Cd4ZnTe5 (R3m) / TASK / TASK-calculated energy separation between the lowest direct gap and the fundamental gap: 0.00 eV
monoclinic CdAg2SiSeS3 (Cm) / TASK / TASK-calculated energy separation between the lowest direct gap and the fundamental gap: 0.14 eV
orthorhombic InMg2PN4 (Pmn2_1) / TASK / TASK-calculated energy separation between the lowest direct gap and the fundamental gap: 0.00 eV
orthorhombic Rb2SiP2 (Ibam) / TASK / TASK-calculated energy separation between the lowest direct gap and the fundamental gap: 0.59 eV
rhombohedral KZn2BO3F2 (R32) / TASK / TASK-calculated energy separation between the lowest direct gap and the fundamental gap: 0.44 eV
monoclinic InMg2AgSe4 (Cm) / TASK / TASK-calculated energy separation between the lowest direct gap and the fundamental gap: 0.02 eV
K2PdAs2 (Cmcm) / TASK / TASK-calculated energy separation between the lowest direct gap and the fundamental gap: 0.08 eV
PbCl2-type BaBrCl (Pnma) / TASK / TASK-calculated energy separation between the lowest direct gap and the fundamental gap: 0.06 eV
trigonal YLi3As2 (P-3m1) / TASK / TASK-calculated energy separation between the lowest direct gap and the fundamental gap: 1.10 eV
wurtzite-stannite MgCu2SiS4 / TASK / TASK-calculated energy separation between the lowest direct gap and the fundamental gap: 0.11 eV
orthorhombic Al2YN3 (Cmc2_1) / TASK / TASK-calculated energy separation between the lowest direct gap and the fundamental gap: 0.21 eV
monoclinic TiTbO3F (P2_1/c) / TASK (remark: 4f levels left out) / TASK-calculated energy separation between the lowest direct gap and the fundamental gap: 0.08 eV
orthorhombic CdBaSe2 (Pnma) / TASK / TASK-calculated energy separation between the lowest direct gap and the fundamental gap: 0.00 eV
stannite ZnCu2SiTe4 (I-42m) / TASK / TASK-calculated energy separation between the lowest direct gap and the fundamental gap: 0.12 eV
monoclinic In3AsSe2S (Cm) / TASK / TASK-calculated energy separation between the lowest direct gap and the fundamental gap: 0.02 eV
hexagonal Al4SiC4 / TASK / TASK-calculated energy separation between the lowest direct gap and the fundamental gap: 0.71 eV
ZnGa2SiAs4 (I-4) / TASK / TASK-calculated energy separation between the lowest direct gap and the fundamental gap: 0.07 eV
monoclinic BaBS3 (P2_1/c) / TASK / TASK-calculated energy separation between the lowest direct gap and the fundamental gap: 0.06 eV
tetragonal BeCd3Se4 (I-42m) / TASK / TASK-calculated energy separation between the lowest direct gap and the fundamental gap: 0.00 eV
tetragonal Cu2CaO2 (I4_1/amd) / TASK / TASK-calculated energy separation between the lowest direct gap and the fundamental gap: 0.00 eV
monoclinic HfCs4O4 (P2_1/c) / TASK / TASK-calculated energy separation between the lowest direct gap and the fundamental gap: 0.09 eV
monoclinic GaInTe3 (Cc) / TASK / TASK-calculated energy separation between the lowest direct gap and the fundamental gap: 0.11 eV
CaNb2O6 (Pbcn) / TASK / TASK-calculated energy separation between the lowest direct gap and the fundamental gap: 0.09 eV
orthorhombic AlSr3As3 (Cmce) / TASK / TASK-calculated energy separation between the lowest direct gap and the fundamental gap: 0.00 eV